Calculated properties

Within TASK, a (100)-oriented surface of Pb2SeTe (Pmmn) (17.7 Å thick layer) is found to have an ionization energy of 4.6 eV. Within LDA, a (101)-oriented surface of Cl2Co2O4Sr3 (I4/mmm) (7.6 Å thick layer) is found to have a density of states within about 0.2 eV of the Fermi level of 0.611 states/eV per atom and a largest spin moment on one atom of 2.266 μB. Sb substituting for Mo in TiMoAlN (P63mc) (1 in 8) was studied in PBEsol, where its substitution energy equals 3.6 eV. AgInS3Ti (Cmcm) was studied in HSE06 (remark: doubtful: it includes the strain energy of another functional's geometry), where its formation energy equals -0.9 eV per atom. A Se-on-O substitution in La2OS2 (Ibam) (sublattice concentration 1/6) was studied in MACE-MPA-0 (machine-learned potential), where its substitution energy equals 5.0 eV. A (001)-oriented surface of samarium oxyfluoride (Pnma) (3.4 Å thick layer) was studied in HSE12, where its ionization energy equals 7.7 eV. Within HSE06, an As-on-N substitution in B1 yttrium nitride (sublattice concentration 1/27) is found to have a substitution energy of 3.0 eV. A La-on-Sr substitution in Ca2SrZn2 (C2/m) (sublattice concentration 1/5) was studied in r²SCAN, where its lattice constant a equals 4.434 Å, its lattice constant b equals 16.20 Å, its lattice constant c equals 4.346 Å, its mean distance from the doped site to its 2 nearest neighbours equals 3.264 Å and its change in volume per atom equals -1.909 %.